DFT results

| crystal | space group | system | functional | remark | calculated bandgap [eV] |
|---|---|---|---|---|---|
| Co3Ge | I4/mmm | - | WC | - | 0.00 |
| cubic Ta7In | Fm-3m, #225 | - | MS-B86bl | - | 0.00 |
| trigonal Nb3Co2Cu | P-3m1, #164 | +2% uniaxial strain parallel to [11-20] | HISS | - | 0.00 |
| tetragonal Rh3AgGa2 | P4/mmm, #123 | - | DFT (r2SCAN) | - | 0.00 |
| trigonal SnGeSi4 | P3m1, #156 | +1.6% uniaxial strain parallel to [0001] | hybrid DFT (HSE06) | doubtful | 0.23 |
| NbPt3 | I4/mmm | - | hybrid DFT (HSE06) | - | 0.00 |
| trigonal CdZnSeTe | P3m1, #156 | - | DFT (PBEsol) | - | 0.15 |
| hexagonal RbNbS2 | P-6m2, #187 | in the unit cell of KNbS2 | HSE03 | - | 0.99 |
| Ca4MgTe2S3 | Imm2 | - | HISS | - | 2.94 |
| ZrTi2S2Se4 | P3m1 | - | MS2 | - | 0.00 |
| rhombohedral ZrTi3S8 | R-3m, #166 | - | hybrid DFT (HSE06) | - | 0.41 |
| L12 VRh3 | - | - | GW (G0W0 from PBEsol) | - | 0.00 |